According to r2SCAN+rVV10, KTlO (R3m) has an E<sub>f</sub> of -1.1 eV per atom.